| compound | system | theory | remark | initial-state Ga 1s binding-energy shift (relative to its element's mean in the defect-free film) [eV] | initial-state Ga 1s binding-energy shift (relative to the same atom without the defect) [eV] |
|---|---|---|---|---|---|
| underdense amorphous InGaZnO4 of density 5.53 g/cm³ | Ga atom (bonded to 4 O; 3.18 Å from the defect) at an O vacancy holding one H (charge -1; as H on metal; the missing O was bonded to 2 In, 1 Ga and 1 Zn; nearest metals Zn at 1.9 Å, Ga at 2.0 Å, In at 2.6 Å, In at 2.8 Å and Ga at 3.2 Å) | DFT (r2SCAN) | not checked against measurements; a learned potential made the glass; metals trap two of the electrons, and in HSE06 such forms are almost never as stable as charge +1; without the cell's charged background, about 0.2 eV higher per unit of positive charge; with the core hole its sign may differ | 0.50 | 0.17 |